Computed values

1. a-In–Ga–Zn–O with cation ratio In:Ga:Zn = 1:4:1, O atom (bonded to 1 In and 3 Ga; to 1 In and 2 Ga without the defect; 2.41 Å from the defect) at interstitial H (charge -1; as H on metal; nearest metals Ga at 1.6 Å, Ga at 1.6 Å, Ga at 2.5 Å, Ga at 3.1 Å and Ga at 3.3 Å): r²SCAN (remark: such values missed their lab check; a learned potential made the glass; usually not the lowest form at this charge; includes a lasting rearrangement of the glass) electric quadrupole coupling constant C_Q of the O-17 nucleus 3.05 MHz, electric field gradient asymmetry parameter 0.54
2. iridium oxide IrO2 [P42/mnm, tetragonal], Ga substituting for Ir (GaIr): r²SCAN (remark: not checked against measurements) solution energy of Ga relative to bulk Ga and bulk Ir -2.66 eV
3. β-Ga2O3, Ca-Fe pair (CaGa–FeGa), charge -1, spin 5/2, on the Ga site with 6 O at a mean 2.00 Å and the Ga site with 6 O at a mean 2.00 Å, about C1 symmetry, nucleus: O with 3 Ga at 1.85 to 2.11 Å and 1 Fe at 2.08 Å, 2.08 Å from the atom with the most spin: HSE06 isotropic ¹⁷O hyperfine constant A_iso -9.72 MHz, ¹⁷O dipolar hyperfine coupling T (A∥ = a_iso + 2T) -2.95 MHz, nuclear quadrupole coupling constant of ¹⁷O -2.88 MHz, asymmetry parameter η 0.44, Voronoi atomic spin population ρ 0.080 electrons, Ns↑ − Ns↓ in the atom's PAW sphere 0.006 electrons
4. α-cristobalite SiO2(101) surface with 4.9 single silanol groups/nm², reaction O-W(NtBu)2(NMe2)* + H → O-W(NtBu)2* + HNMe2 (ligand's removal by a hydrogen atom; following O-H* + W(NtBu)2(NMe2)2 → O-W(NtBu)2(NMe2)* + HNMe2; the grafted W is bonded to one O of the surface), simulation cell of area 1.63 nm²: RPBE//r2SCAN+rVV10 (remark: not checked against measurements; the surface has already gained unpaired spins) transition-state energy above the adsorbed reactants 0.36 eV
5. wurtzite ZnO(0001) with a bridging hydroxyl coverage of 5.6 OH/nm², reaction O-SnCl3* + H2O → O-SnCl2(OH)* + HCl (co-reactant's ligand exchange; following O-H* + SnCl4 → O-SnCl3* + HCl; the grafted Sn is bonded to one O and one OH of the surface), surface supercell of 1.08 nm²: r2SCAN+rVV10 (remark: the polar slab has an unscreened field; the saddle may be that of another motion) ZPE shift of the forward reaction barrier, from the adsorbed state -0.14 eV, ZPE(TS) − ZPE(separated reactants) -0.01 eV
6. amorphous TiSi2O6, one CO molecule: r2SCAN on r2SCAN+rVV10 geometries (remark: not checked against measurements; a learned potential made the glass; in some cells counted from a lower form of the glass) solution energy at the most stable site (relative to the free gas, negative if bound, median of 5 cells) -0.15 eV
7. a-In–Ga–Zn–O with cation ratio In:Ga:Zn = 2:3:1, O atom (neighbours Ga at 1.94 Å (which has 4 O), Ga at 2.00 Å (4 O), In at 2.16 Å (6 O), In at 2.52 Å (6 O); 1.98 Å from the defect) at an O vacancy (charge 0; the missing O was bonded to 1 In and 2 Ga; nearest metals In at 1.6 Å, Ga at 1.8 Å, Ga at 2.1 Å, In at 2.9 Å and In at 3.6 Å): LAK with a full core hole on r2SCAN geometries (remark: such values missed their lab check; a learned potential made the glass) defect-induced shift of the same atom's O K-edge onset 0.02 eV, defect-induced shift of the same atom's O K-edge absorption centroid 0.07 eV
8. a-In–Ga–Zn–O with cation ratio In:Ga:Zn = 4:1:1, Zn atom (neighbours O at 1.87, 2.00, 2.04 and 2.15 Å; nearest metal In at 3.11 Å; 2.43 Å from the defect) at interstitial H (charge +1; as a hydroxyl; nearest metals Zn at 2.4 Å, Zn at 2.5 Å, In at 2.6 Å, Ga at 2.6 Å and Ga at 2.8 Å): HSE06 on r2SCAN geometries (remark: such values missed their lab check; a learned potential made the glass) C_Q(⁶⁷Zn) -30.2 MHz, electric field gradient asymmetry parameter 0.34
9. corundum (Al2O3), Y-Zn pair (YAl–ZnAl), lowest-energy configuration for each charge state: DD-r2SCAN (remark: the supercell may bias an open shell's anisotropy; not checked against measurements) P_min (q = 0), lowest principal value of the elastic dipole tensor Pij (P > 0 for expansion) 22.3 eV, median of the three elastic dipole tensor eigenvalues for the defect with charge 0 (positive when the crystal tends to expand) 32.6 eV, largest principal value of the elastic dipole tensor in charge state 0 (positive for lattice expansion) 38.1 eV
10. a-In–Ga–Zn–O with cation ratio In:Ga:Zn = 2:1:1, O atom (bonded to 2 In and 1 Ga; 2.95 Å from the defect) at interstitial H (charge -1; as H on metal; nearest metals In at 1.8 Å, In at 2.7 Å, Zn at 2.8 Å, Zn at 2.9 Å and Zn at 3.5 Å): HSE06 on r2SCAN geometries (remark: such values missed their lab check; a learned potential made the glass; usually not the lowest form at this charge) electric quadrupole coupling constant C_Q of the O-17 nucleus 5.86 MHz
11. polar orthorhombic Pca21 phase of HfO2 codoped with nitrogen on 3.12% and fluorine on 3.12% of the anion sites, fully relaxed Hf32O60N2F2 supercell: HSE06 on r2SCAN+rVV10 geometries (remark: not checked against measurements) calculated band gap Eg (counting any defect levels) 5.66 eV
12. monolayer of WS2, one impact of a neutral 25 eV Ar atom, incident along the normal, aimed at a point 0.1 Å from the middle of the widest gap between the top atoms, on a line that passes 1.73 Å from S at the top and 1.87 Å from S at the top, slab at 0 K, depths below the host's highest atom, negative above it: r2SCAN molecular dynamics (remark: one trajectory, not a mean) distance from the impinging particle to its closest neighbor after 80.7 fs of simulation time 2.44 Å, distance from the impinging particle to its closest neighbor after 164.4 fs of simulation time 2.52 Å, distance from the impinging particle to its closest neighbor after 195.8 fs of simulation time 2.65 Å, distance from the impinging particle to its closest neighbor after 204.8 fs of simulation time 3.21 Å, distance from the impinging particle to its closest neighbor after 222.1 fs of simulation time 4.16 Å
13. amorphous In-Ga-Zn oxide (In:Ga:Zn = 4:2:3), O atom (neighbours In at 2.06 Å (which has 3 O), In at 2.15 Å (6 O), In at 2.18 Å (5 O), In at 2.23 Å (5 O); 4.28 Å from the defect) at an O vacancy holding one H (charge 0; as H on metal; the missing O was bonded to 2 In and 1 Zn; nearest metals Zn at 1.8 Å, In at 1.8 Å, In at 3.3 Å, Ga at 3.5 Å and In at 3.5 Å): HSE06 on r2SCAN geometries (remark: not checked against measurements; a learned potential made the glass; it may ionize in a larger cell; this form is never the stable one in HSE06) ¹⁷O Fermi contact term -87.0 MHz, smallest-magnitude ¹⁷O A-tensor principal component -75.0 MHz, intermediate-magnitude ¹⁷O A-tensor principal component -75.0 MHz, largest-magnitude ¹⁷O A-tensor principal component -112 MHz
14. reaction Ir(MeCp)(cod)* + O* → Ir(MeCp)* + cyclo[CH(O)CH2CH2CHCHCH2CH2CH]* on Ir(100), cod: 1,5-cyclooctadiene: optB88-vdW//rev-vdW-DF2 (remark: this method puts whole depositions too far uphill) ΔEr (each adsorbed species calculated separately) -2.86 eV
15. rutile GeO2 [P42/mnm], interstitial H, charge +1, no free-carrier scattering, 1e20 defects/cm³, averaged over directions: PBEsol (partly with r2SCAN force constants) + T-matrix and Boltzmann transport (remark: the same calculation in r2SCAN missed its lab check on dopants that give free carriers; the defect's scattering is probably a little low) κL at 200 K 68.5 W/m·K, κL at 400 K 29.4 W/m·K, κL at 600 K 18.8 W/m·K
16. interstitial H in a non-crystalline In-Ga-Mg mixed oxide (In:Ga:Mg = 1:1:1 by moles of metal), N = 154 atoms, sample 6: HSE06 (relaxed in HSE06) + transition-state theory with r2SCAN prefactors (remark: a learned potential made the glass; the activation energy is too high, to judge by measurements on In-Ga-Zn oxides) base-10 logarithm of the defect diffusivity in cm²/s at 100 °C, Fermi energy at the conduction band edge, with trapping at charge -1 -20.4, base-10 logarithm of the defect diffusivity in cm²/s at 200 °C, Fermi energy at the conduction band edge, with trapping at charge -1 -16.2, base-10 logarithm of the defect diffusivity in cm²/s at 300 °C, Fermi energy at the conduction band edge, with trapping at charge -1 -13.5, base-10 logarithm of the defect diffusivity in cm²/s at 400 °C, Fermi energy at the conduction band edge, with trapping at charge -1 -11.6
17. a-In-Ga-O (cation ratio In:Ga = 2:1), O atom (neighbours In at 2.09 Å (which has 6 O), In at 2.19 Å (6 O), In at 2.20 Å (6 O), In at 2.30 Å (5 O); 2.88 Å from the defect) at an O vacancy (charge +2; the missing O was bonded to 4 In; nearest metals In at 1.8 Å, In at 2.3 Å, In at 2.5 Å, In at 2.8 Å and Ga at 3.5 Å), convolved with a 1 eV broadening function, energies calibrated on the observed peak of ZnO: LAK with a full core hole on r2SCAN geometries (remark: not checked against measurements; a learned potential made the glass; includes a lasting rearrangement of the glass) O K-edge absorption cross section at the 1st of 3 peaks 1.04 Mb, O K-edge XAS peak cross-section (peak 2 of 3) 0.90 Mb, oxygen K-edge X-ray absorption cross section at peak 3 of 3 0.41 Mb
18. freestanding anatase (I41/amd) TiO2 (101) slab with 6 cation layers, (2×1) surface supercell, unpassivated, 1 Ba_Ti + 1 V_O per 39 Å², dopants in the top cation layer: PBEsol on r2SCAN+rVV10 geometries (remark: the same calculation in r2SCAN+rVV10 missed its lab check) Ba segregation energy relative to the film center, negative if favourable -1.361 eV per Ba
19. Cl-terminated Si0.5Ge0.5(100)-(2×1) with one Cl per dimer atom, etch step (*GeCl)(*Si)2SiCl + HCl(g) → (*GeCl)(*Si)SiCl2 + *SiH (HCl breaking the Si-Si back bond), silicon atom with starting bonds of 2.05 Å to chlorine, 2.34 and 2.36 Å to silicon and 2.47 Å to germanium, losing the 2.36 Å bond, 1.22 nm² simulation cell: transition-state theory on rev-vdW-DF2//r2SCAN+rVV10 (remark: r2SCAN+rVV10 missed its lab check on barriers; one random arrangement of the alloy) log10 of the reaction rate per free site in s⁻¹ from the gas phase at 1 Torr and 25 °C -19.0, log10 of the reaction rate per free site in s⁻¹ from the gas phase at 1 Torr and 250 °C -9.6, log10 of the reaction rate per free site in s⁻¹ from the gas phase at 1 Torr and 600 °C -4.5, common logarithm of the rate coefficient in s⁻¹ for crossing the barrier from the adsorbed state at 25 °C -12.5
20. a-In-Zn-O (cation ratio In:Zn = 1:2), O atom (neighbours Zn at 1.86 Å (which has 3 O), Zn at 1.90 Å (4 O), Zn at 1.94 Å (4 O); 3.28 Å from the defect) at an O vacancy (charge 0; the missing O was bonded to 1 In and 3 Zn; nearest metals In at 1.3 Å, Zn at 1.7 Å, Zn at 2.4 Å, Zn at 2.6 Å and Zn at 3.5 Å): r2SCAN with a full core hole (remark: such values missed their lab check; a learned potential made the glass) defect-induced shift of the same atom's O K-edge onset -0.61 eV, defect-induced shift of the same atom's O K-edge absorption centroid 0.37 eV
21. shorted capacitor of polar (Pca21) Hf0.5Zr0.5O2 (001) on Ti-ended TiN(111) and under Nb-ended NbN(111), 8 cation planes thick, ordered alloy, rock-salt TiN and rock-salt NbN strained to fit the film, abrupt single-domain model, polarization counted from cubic fluorite: spin-polarized r2SCAN+rVV10 on geometries relaxed without spin (remark: not checked against measurements; an electrode reconstructed) ΔE (Pup state minus P_down state) -0.40 J/m²
22. oxidative addition of CH3OH to Rh(C2H4)2(acac) in the gas phase, giving RhH(C2H4)2(CH3O)(acac), acac: acetylacetonate: PBE0-D3(BJ)//ωB97X-D3(BJ) (remark: the same calculation in ωB97M-V missed its lab check on activation energies) singlet TS enthalpy relative to isolated reactants (T = 298 K) 158.4 kJ/mol
23. Y-doped GaN (P63mc, 1.39% of Ga sites substituted, 6.1×10²⁰ cm⁻³), periodic dopants in the neutral charge state, lattice vectors of the r2SCAN-relaxed undoped host, spin-orbit effects omitted: r²SCAN (remark: not checked against measurements) ratio of doped to pristine conduction band velocity where EF would lie with one electron per dopant, corrected for the array's zone folding 1, spectral weight of the unfolded conduction band at the level corresponding to one electron per dopant 98 %, yttrium admixture in the conduction band at the level reached if each dopant gave one electron 0.5 %, replaced-atom character of the undoped conduction band at the energy corresponding to a filling of one electron per dopant 0.5 %
24. bare monoclinic HfO2(-111), Br atom (bonded to O of the surface) of reacted Br2 (split into Br (on Hf) and Br (on O)), coverage 0.76 per nm²: HSE06 ΔSCF on r2SCAN+rVV10 geometries (remark: not checked against measurements; other products may be lower; less sure, as electrons probably drifted into a level that the hole pulls down) BE(Br 3d5/2) − BE(Br 3d5/2, Br bonded to Br in Br2 gas) -1.28 eV
25. CdF2(111), reaction Cd* + 2 F* + HBr(g) → Cd vacancy + CdFBr(g) + HF(g) at a top Cd atom (originally bonded to 7 F), 1.50 nm² cell: HSE06-D3(BJ)//r2SCAN+rVV10 (remark: r2SCAN+rVV10 missed its lab check on which materials etch) overall reaction energy per atom removed 3.02 eV
26. (001)-oriented LaNiO3/P4mm-KNbO3/LaNiO3 heterostructure with LaO-terminated electrodes under short-circuit boundary conditions, 17 cation planes thick, ending in NbO2, cubic perovskite LaNiO3 strained to fit the film, started as one domain, polarity named as it started, planes counted from the interface that the polarization points away from: r2SCAN+rVV10 (remark: not checked against measurements; the film split into two opposed domains, so its polarization and field are only means) out-of-plane polar shift between the cation and anion sublattices at cation layer 1 0.19 Å, out-of-plane polar shift between the cation and anion sublattices at cation layer 2 0.10 Å, out-of-plane polar shift between the cation and anion sublattices at cation layer 3 0.14 Å, out-of-plane polar shift between the cation and anion sublattices at cation layer 4 0.08 Å, out-of-plane polar shift between the cation and anion sublattices at cation layer 5 0.13 Å, out-of-plane polar shift between the cation and anion sublattices at cation layer 6 0.07 Å
27. bare 4H-SiC(11-20), surface Si atom (bonded to 3 C, and to C and Zn of the adsorbate; level with the adsorbate-free surface's top heavy atom) beside reacted ZnEt2 (split into C2H5Zn (on C and Si) and C2H5 (on Si)), surface coverage 0.93 nm⁻²: r2SCAN+rVV10 (remark: other products may be lower) minimum bond distance r_min(Si–C) 1.86 Å, maximum Si–C bond length 1.90 Å, interatomic distance of the Si-C bond (substrate to adsorbate) 1.89 Å, interatomic distance of the Si-Zn bond (substrate to adsorbate) 2.49 Å
28. the aqueous cleavage of the Si-Sb bond of Si(OH)3-SbH2 (a cluster model of antimony-doped silicon) by HF2⁻, 3 further explicit waters, etchant at 1 mol/L, associative path: ωB97M-V/C-PCM//B3LYP-D4 (remark: this method missed its lab check; the change with temperature is unreliable) base-10 logarithm of the per-bond Eyring rate in s⁻¹ at 80 °C and an etchant concentration of 1 mol L⁻¹ 3.6
29. reaction Ni(CH2CHCH2)(Cp)* + O* → Ni(CH2CHCH2)* + cyclo[CH(O)CHCHCHCH]* on Ni(111): harmonic transition-state theory on rev-vdW-DF2 (remark: this method missed its lab check on barriers; the path may rise further; only an estimate, as no saddle converged) 300 °C reverse rate constant per site at unit coverages, log10(k/s⁻¹) 6.5
30. GaAs [F-43m], Ge on Ga's site at the As core of the Lomer edge dislocation, Burgers vector 1/2⟨110⟩, line along ⟨110⟩, glide plane (001), core structure: 5/7 ring, one defect per 16.0 Å of line: dielectric-dependent r2SCAN hybrid on r2SCAN geometries (remark: the same calculation in r2SCAN missed its lab check in Si; includes the potential of a charged line, which depends on the cell; the crystal between the cell's cores is strongly sheared) binding energy to the dislocation in charge state +1 (positive = attractive) 0.03 eV
31. substitutional N on an O site with added H near the amorphous Al2O3/amorphous InGaZn4O7 interface, 6.4 Å deep in a-InGaZn4O7, measured from interface 1: HSE06 (remark: one site in one model; includes a wider rearrangement of the stack; an unsure charge correction; this method missed its lab check) thermodynamic transition level ε(+6/+5) relative to the valence band maximum of amorphous InGaZn4O7 1.23 eV, thermodynamic transition level ε(+6/+3) relative to the valence band maximum of amorphous InGaZn4O7 1.23 eV
32. β-Si3N4(0001) with 6.0 NH2 and 6.0 NH per nm², band of the bend of NH bonded to two Si (the higher in wavenumber of 2 such; 3 modes per cell) at the reacting site after the step N-H* + SiHCl3 → N-SiHCl2* + HCl, 1.5 nm² cell: r2SCAN+rVV10 (remark: not checked against measurements; the product may have lower forms) IIR per cell (E ⊥ surface) 160 km/mol